Computed values

[r²SCAN] Ru3As2P10 (P1): highest Gamma-point phonon wavenumber of the calculated cell = 509.9 cm^-1, E_mix (ref. RuP4 and RuAs4, both P-1) = 19.27 meV/atom
[SevenNet-l3i5 (machine-learned potential)] ordered Rb0.5Na0.5Ag2AuS2 (C2/m, monoclinic): highest Gamma-point phonon wavenumber of the calculated cell = 341.5 cm^-1
[PBEsol] ordered InSb0.5P0.5 (P-4m2, tetragonal): highest Gamma-point phonon wavenumber of the calculated cell = 284.3 cm^-1, E_mix (ref. InP and InSb, both F-43m) = 48.99 meV/atom
[PET-OMAD-S (machine-learned potential)] HgCd3Te4 (Pmm2): highest Gamma-point phonon wavenumber of the calculated cell = 153.8 cm^-1
[SevenNet-l3i5 (machine-learned potential)] InRbCsBr5 (Pmmm, orthorhombic): highest Gamma-point phonon wavenumber of the calculated cell = 174.2 cm^-1
[Stillinger-Weber (force field)] mercury selenide (Cmc2_1, orthorhombic): highest Gamma-point phonon wavenumber of the calculated cell = 216.3 cm^-1
[r2SCAN+D3(BJ)-ATM] AlSc2Rb3Sb3H3 (R3, rhombohedral): highest Gamma-point phonon wavenumber of the calculated cell = 1622 cm^-1, E_mix (ref. RbScSbH and RbAlSbH, both P3m1) = 17.12 meV/atom
[MACE-MPA-0 (machine-learned potential)] titanium monosulfide (Cmcm, orthorhombic): highest Gamma-point phonon wavenumber of the calculated cell = 354.0 cm^-1